Simulation summary

one-shot HSE06 on r2SCAN+rVV10 orbitals and geometries run on unsupported 6-cation-layer Hf0.5Zr0.5O2 (111) slab cleaved from the monoclinic P21/c phase, Hf and Zr in alternate planes, bare, doped with 2 N for O and 1 O vacancy per 49 Å² cell, dopants in the outermost cation layer (remark: the same calculation in r2SCAN+rVV10 missed its lab check) finished: segregation energy E_seg relative to the slab center (negative = favorable) = -0.521 eV per N
r2SCAN on r2SCAN+rVV10 geometries run on free-standing (101) slab of tetragonal (P42/nmc) HfO2 with 6 cation layers, indexed on a 3.6 × 3.6 × 5.2 Å cell, with 2 H2O taken up on each face, doped with 2 N for O and 1 O vacancy per 45 Å² cell, dopants in the outermost cation layer at the face with the lower vacuum level before doping (remark: the same calculation in r2SCAN+rVV10 missed its lab check; the doped film is only metastable) finished: segregation energy E_seg relative to the slab center (negative = favorable) = -1.086 eV per N